Simulation summary

[unimolecular rate theory on ωB97M(2)//PBE0-D3(BJ)] gaseous H2O2, 10 Pa in a N2 background of 100 Pa (remark: the same calculation in ωB97M-V missed its lab check on main-group rates; faster routes may be missing): upper bound on the total one-step unimolecular decomposition rate constant, as log10(k/s⁻¹), at 100 °C = -18.0, upper bound on the total one-step unimolecular decomposition rate constant, as log10(k/s⁻¹), at 200 °C = -12.1, upper bound on the total one-step unimolecular decomposition rate constant, as log10(k/s⁻¹), at 300 °C = -8.3, upper bound on the total one-step unimolecular decomposition rate constant, as log10(k/s⁻¹), at 400 °C = -5.6, temperature at which the upper bound on the total single-step unimolecular decomposition rate constant reaches 0.01 s⁻¹ = 610 °C
[rev-vdW-DF2] Sn in place of one Si atom in the top plane of the Si-terminated tetragonal WSi2(112) surface: signed vertical distance of Sn above the clean slab's top atoms = 0.67 angstrom, off-centre displacement of the tin atom = 0.67 angstrom, minimum Sn–Si interatomic distance = 2.87 angstrom, minimum Sn–W interatomic distance = 2.91 angstrom, Bader charge of the tin atom = 0.30 e, maximum relaxation distance of any host atom = 0.10 angstrom
[r2SCAN+rVV10] (0001)-oriented α-Al2O3 with its surface hydroxylated to 15.3 bridging OH per nm², surface O atom (bonded to 2 Al, and to Ga of the adsorbate; accepting an H bond from O; level with the adsorbate-free surface's top heavy atom) beside the adsorbed product of the step O-H* + GaMe3 → O-GaMe2* + CH4, adsorbed at a surface density of 0.73 × 10¹⁴ per cm² (remark: the product may have lower forms): min. O-Al bond distance = 1.80 angstrom, longest O–Al bond length = 1.90 angstrom, O(surface)-Ga(adsorbate) bond distance = 1.87 angstrom, H···A distance as acceptor A in O–H···A = 2.19 angstrom
[r2SCAN with spin–orbit coupling + Boltzmann transport with a constant mean free path] PdBa2P3 (P2_1/c), r2SCAN-optimized geometry with lattice parameters a < b < c (remark: the same calculation in r2SCAN missed its lab check; without dispersion, so weakly bound layers or chains may lie too far apart; a component's sign depends on the scattering that is assumed; so anisotropic that a polycrystal's value can lie far from the mean): directionally averaged low-field Hall coefficient R0 at T = 295 K = 1.24 ×10⁻¹⁰ m³/C
[ωB97M-V/SMD//B3LYP-D4] first transition state in the aqueous cleavage of the Si-O bond of Si(OH)3-OCH3 (a cluster model of deposited SiO2) by water, 3 further explicit waters, in pure water, associative path; at this point: Si-O forms: Wiberg bond order (WBO) of the silicon–oxygen bond to the leaving group = 0.66, IAO atomic charge at the Si centre = 1.90 e, IAO-derived partial atomic charge on the O being displaced = -0.78 e, Wiberg bond index (WBI) for the incipient Si–O bond = 0.24
[a collision-limit estimate on PBE0-D3(BJ)] gas-phase reaction SnMe3Et → SnMe2Et + Me (remark: not checked against measurements): common logarithm of an upper bound on the high-pressure-limit rate constant in s⁻¹ at 200 °C = -13.0, common logarithm of an upper bound on the high-pressure-limit rate constant in s⁻¹ at 300 °C = -7.6, common logarithm of an upper bound on the high-pressure-limit rate constant in s⁻¹ at 400 °C = -3.7
[r2SCAN + Boltzmann transport with a constant mean free path] InPtLa (P-62m), geometry optimized at the r²SCAN level (remark: this method missed its lab check): nH(295 K) from the magnitude of the mean Hall coefficient = 2.73 ×10²² cm⁻³, Hall mobility per nm of mean free path at 295 K = 1.23 cm²/(V s)
[harmonic transition-state theory on RPBE//rev-vdW-DF2] dissociation of adsorbed SiBr into adsorbed Br and Si on Si-terminated tetragonal MoSi2(112) (remark: the surface itself rearranges): 200 °C forward rate constant, log10(k/s⁻¹) = 9.5, 300 °C forward rate constant, log10(k/s⁻¹) = 10.0, 400 °C forward rate constant, log10(k/s⁻¹) = 10.3
[harmonic transition-state theory on rev-vdW-DF2] reaction CHCHC* → C2H2* + C* on Ni/Si-terminated NiSi(010) (axes b < a < c) (remark: this method missed its lab check on barriers; the barrier may be too low, as DFT didn't follow the whole path): 200 °C forward rate constant, log10(k/s⁻¹) = -0.5, 300 °C forward rate constant, log10(k/s⁻¹) = 1.9, 400 °C forward rate constant, log10(k/s⁻¹) = 3.6, log10 of the backward rate constant in site⁻¹ s⁻¹ at 300 °C and unit coverages = 5.6
[r2SCAN meta-GGA] In-Zn-O in the amorphous phase (In:Zn at. ratio 1:3), O atom (bonded to 2 In and 2 Zn; to 3 In and 2 Zn without the defect; 2.78 Å from the defect) at an O vacancy (charge +2; the missing O was bonded to 1 In and 3 Zn; nearest metals Zn at 2.0 Å, Zn at 2.3 Å, In at 2.6 Å, Zn at 2.7 Å and Zn at 3.3 Å) (remark: such values missed their lab check; a learned potential made the glass): ¹⁷O C_Q = 2.53 MHz, EFG tensor asymmetry = 0.11
[HSE06 ΔSCF on r2SCAN geometries] In-Zn-O in the amorphous phase (In:Zn at. ratio 5:1), In atom (with a share of the trapped electrons; neighbours O at 2.19, 2.20, 2.27, 2.40 and 2.57 Å; nearest metal In at 2.99 Å; 1.76 Å from the defect) at an O vacancy (charge 0; the missing O was bonded to 4 In; nearest metals In at 1.8 Å, In at 2.0 Å, In at 2.8 Å, In at 2.8 Å and In at 3.7 Å) (remark: not checked against measurements; a learned potential made the glass; the structure isn't a minimum in HSE06; it may ionize in a larger cell; includes a lasting rearrangement of the glass): indium 3d core-level binding energy minus its mean value in the film without defects = -0.37 eV
[r2SCAN+rVV10] Ru(0001) (clean surface), reaction MoCl5 → MoCl4* + Cl* at a full inhibitor layer of pyridine (bound by pyridine → pyridine*; 2.5 per nm²), less one molecule per cell,, supercell area of 1.57 nm²: Mo–Cl distance of the forming or breaking bond in the activated complex = 3.07 angstrom, Cl–Ru distance of the forming or breaking bond in the activated complex = 2.44 angstrom
[r2SCAN+rVV10] polar o-ZrO2 with 3.12% of the cations replaced by Sr and 1.56% of the O sites left vacant as compensation, epitaxially strained to the (001) plane of the polar phase at -1% biaxial strain, in its own lowest-energy orientation, single Zr31SrO63 SQS (remark: not checked against measurements): pseudocubic short-axis length = 5.015 angstrom, middle pseudocubic lattice parameter = 5.140 angstrom, largest pseudocubic lattice parameter = 5.229 angstrom
[optB88-vdW//rev-vdW-DF2] the reaction TaI2* + H* → TaI* + HI* on Si-terminated TaSi2(10-12) (remark: the same calculation in rev-vdW-DF2 missed its lab check; the surface itself rearranges): activation energy relative to the separately adsorbed reactants = 1.57 eV
[transition-state theory on r2SCAN+rVV10] α-cristobalite SiO2(101) terminated by 4.9 non-geminal single silanol groups per nm², reaction O-SiMe3* + BCl3 → O-BCl2* + SiMe3Cl (inhibitor's displacement; following O-H* + SiMe3(NMe2) → O-SiMe3* + HNMe2; the grafted Si is bonded to one O of the surface), surface supercell of 1.63 nm² (remark: not checked against measurements): log10 of the rate coefficient in s⁻¹ for crossing the barrier out of the adsorbed state at 300 °C = -4.5, log10 of the rate coefficient in s⁻¹ for crossing the barrier out of the adsorbed state at 400 °C = -2.2
[r2SCAN-D4/SMD//B3LYP-D4 with no outer waters] binding of F⁻ to [WF5(H2O)] in water to give [WF6]⁻ and H2O (remark: the same calculation in ωB97M-V/SMD missed its lab check; the method's mean absolute error on like measurements is 8.8 log units): log K for binding at 25 °C = 25.4